Calculations on BiGaTeO<sub>6</sub> [P312] with DFT-r2SCAN yield a Debye-averaged speed of sound of 3.39 km/s, a maximum speed of sound in any direction of 6.48 km/s, a minimum acoustic velocity v<sub>min</sub> over all propagation directions of 2.55 km/s, an acoustic impedance Z (polycrystal) of 41.8 MRayl and a minimum lattice thermal conductivity at 300 K (Cahill model) of 1.05 W m-1 K-1.
Calculations on ordered ZnSe<sub>0.75</sub>S<sub>0.25</sub> [I-42m] (temperature: 600, bands: hse06, carriers: holes, doping: 19) with strained cells' levels (r2SCAN, without spin-orbit coupling) yield a hole deformation potential of 2.2 eV.
With r2SCANh, we obtain for Ba3ZnO4 [R-3c] a heat of formation of -2.50 eV atom⁻¹.
With r2SCAN+U, we obtain for triclinic CuWO4 [P-1] (remark: without scattering by spins) a BTE-calculated LTC along the a axis at 300 K using r2SCAN+U of 5.46 W m-1 K-1, a b-axis lattice thermal conductivity κ<sub>l</sub> at T = 300 K from Boltzmann transport theory at the r²SCAN+U level of 8.43 W m-1 K-1, a phonon thermal conductivity in the c direction at 300 K from the BTE with r2SCAN+U force constants of 4.71 W m-1 K-1, a phonon thermal conductivity κ<sub>ph</sub> in the direction where it is highest, from the Boltzmann equation with r2SCAN+U at 300 K of 9.30 W m-1 K-1 and a r2SCAN+U BTE mean phonon thermal conductivity at 300 K neglecting phonon-isotope scattering of 6.46 W m-1 K-1.
With r2SCANh, we obtain for CdAlSbTe [R3m] (no spin) a V/N of 32.9 Å3/atom.
With r2SCAN+rVV10, we obtain for ZnAlPSe [Pmn2<sub>1</sub>] a crystallographic density D<sub>x</sub> of 3.94 g/cm³, a decomposition energy (negative if stable) of 5 meV atom⁻¹ and an E<sub>coh</sub> of 3.69 eV atom⁻¹.
Calculations on ordered AgGa<sub>0.5</sub>Al<sub>0.5</sub>O<sub>2</sub> [P-3m1] with PBEsol, with the gap widened to HSE06's yield an ε<sub>∞</sub> (scissor-corrected to the HSE06 gap) of 5.2 and a static dielectric constant ε<sub>0</sub> with a scissor correction to the HSE06 gap of 10.1.
With Boltzmann equation in r2SCAN+rVV10, we obtain for Mg4Te3S [P-4m2] an anisotropy factor κ<sub>lat</sub>(max)/κ<sub>lat</sub>(min) at T = 300 K from the BTE with the r2SCAN meta-GGA of 1.41, a lattice contribution to the thermal conductivity along the least conducting axis at 300 K, calculated by solving the BTE with the r²SCAN functional of 6.19 W m-1 K-1, a mode-averaged phonon linewidth normalized by frequency at 300 K in r2SCAN with van der Waals corrections of 0.9 % and a Tr(κ<sub>L</sub>)/3 at 300 K from DFT (r2SCAN) and the Boltzmann transport equation of 7.90 W m-1 K-1.
With DFT-PBEsol, we obtain for In2GeTe [I-42d] a bulk modulus of 42 GPa.
With DFT-r2SCAN, we obtain for the (001) surface plane of Rb-microcline (RbAlSi<sub>3</sub>O<sub>8</sub>) a surface formation energy of 1.19 J/m2.
With DFT-r2SCAN, we obtain for the (102) surface of Mn6FeRh [P4/mmm] a work function of 3.91 eV.
With DFT-r2SCAN, we obtain for a Ti<sub>2</sub>Mo<sub>2</sub>C<sub>3</sub>(101) slab [C2/m] a surface formation energy of 2.21 J/m2.
With r2SCANh, we obtain for La<sub>3</sub>BiO<sub>7</sub> [Cmcm] a theoretical energy gap of 2.71 eV.
With r2SCAN+rVV10, we obtain for Sc3SnB [Pm-3m] a net spin moment of 0.00 μB/atom.
With r2SCAN+rVV10, we obtain for Ag<sub>2</sub>GaTe<sub>3</sub> [Cc] (remark: without scattering by electrons; metallic, and in good metals electrons carry most of the heat; the lattice part leaves out scattering by electrons, so may be too high) a lattice thermal conductivity κ<sub>a</sub> at 300 K from r2SCAN BTE calculations of 1.65 W m-1 K-1, a lattice thermal cond. κ<sub>latt</sub> ∥ b (T = 300 K, r2SCAN, Boltzmann eq.) of 1.48 W m-1 K-1, a c-axis κ<sub>lat</sub> at 300 K from first-principles Boltzmann transport (r²SCAN) of 1.64 W m-1 K-1, a mean κ<sub>lat</sub> at 300 K with no phonon–isotope scattering (r2SCAN phonon BTE) of 1.58 W m-1 K-1 and a lattice thermal conductivity along the most conductive direction at 300 K (BTE, r2SCAN) of 1.69 W m-1 K-1.
With DFT-r2SCAN, we obtain for Sc<sub>6</sub>Bi<sub>5</sub>Te [C2/m] a bulk modulus of 64 GPa.
Calculations on Ho5Tl2Sb2 [Cmce] with DFT-r2SCAN (remark: 4f moments left out; the magnetic order is undecided) yield a largest local moment of 0.08 Bohr magnetons, a net magnetization of 0.04 T, an abs(P(E<sub>F</sub>)) of 63 % and an energy gain of the FM state over the most stable alternative spin configuration of 3 meV per magnetic atom.
With Boltzmann equation in r2SCAN, we obtain for chalcopyrite CuBS<sub>2</sub> a ratio of coherence conductivity κ<sub>c</sub> to total lattice thermal conductivity κ<sub>L</sub> at 300 K (BTE with the r2SCAN functional) of 1.93 %, an anisotropy factor κ<sub>lat</sub>(max)/κ<sub>lat</sub>(min) at T = 300 K from the BTE with the r2SCAN meta-GGA of 1.16, a lattice thermal conductivity along the least conductive direction at 300 K (r2SCAN) of 11.0 W m-1 K-1, an average phonon linewidth-to-frequency ratio at 300 K from the Boltzmann transport equation with r2SCAN of 1.60 % and a Tr(κ<sub>L</sub>)/3 at 300 K from DFT (r2SCAN) and the Boltzmann transport equation of 11.60 W m-1 K-1.
With r2SCAN0, we obtain for Ge<sub>19</sub>Sb<sub>4</sub>I<sub>4</sub> [P-43n] a V/N of 23.8 Å3/atom.
With an independent-particle absorption spectrum (r2SCAN+rVV10, shifted to HSE06's gap), we obtain for Li2BaTe2 [P-3m1] a theoretical maximum solar cell efficiency for a film 30 nm thick of 0.93 %, a theoretical absorption onset relative to the band gap of 0.48 eV, a Δn at 589 nm of 0.024 and a n(589 nm) of 2.42.
With r2SCAN, calibrated, we obtain for PrAuSb<sub>2</sub> [P4/nmm] a ¹²¹Sb Mössbauer isomer shift of -0.66 mm/s.
Calculations on a KBaCu<sub>2</sub>Te<sub>4</sub>(112) slab [I4mm] with r2SCAN+rVV10 yield a surface formation energy of 0.46 J/m2.
With DFT-r2SCAN, we obtain for delta-GaSe [P63mc] a high-frequency dielectric constant ε<sub>∞</sub> (r2SCAN) of 6.76. Experimentally, GaSe (phase not stated) has an electronic permittivity of 7.443 (high frequency).
With r2SCAN+U, we obtain for ZnNiAs<sub>2</sub>O<sub>7</sub> [P2<sub>1</sub>/c] a theoretical energy gap of 3.00 eV.
Calculations on Sr<sub>3</sub>Mg<sub>3</sub>Hg<sub>8</sub> [Immm] with DFT-r2SCAN yield a phonon-limited resistivity along the most conductive direction at 300 K of 34.34 μΩ-cm.
With DFT-HSE06, we obtain for berthierite (FeSb<sub>2</sub>S<sub>4</sub>) a theoretical smallest direct band-gap energy E<sub>g</sub>,dir of 1.81 eV and a theoretical band gap including spin-orbit coupling of 1.75 eV.
With DD-r2SCANH with spin-orbit coupling, we obtain for Na6TeO6 [R-3] a theoretical energy gap of 5.70 eV.
With DFT-r2SCAN, we obtain for transjordanite (Ni<sub>2</sub>P) a net spin moment of 0.00 μB/atom.
With B3LYP, we obtain for MgZn3O4 [Cm] a heat of formation of -2.00 eV atom⁻¹.
With r2SCAN, for the best-conducting or the mean polarisation, we obtain for AgBiTe2 [R-3m] a photon energy at which the interband ε<sub>2</sub> reaches 1 for the best-conducting or the mean polarization of 1.23 eV.
Calculations on Y<sub>2</sub>Ir<sub>2</sub>O<sub>7</sub> [Fd-3m] with DFT-r2SCAN yield a V/N of 11.9 Å3/atom.
With DFT-r2SCAN, we obtain for Ta<sub>2</sub>Pd<sub>3</sub>Se<sub>8</sub> [Pbam] a crystallographic density D<sub>x</sub> of 7.12 g/cm³, a decomposition energy (negative if stable) of -47 meV atom⁻¹ and an E<sub>coh</sub> of 4.44 eV atom⁻¹.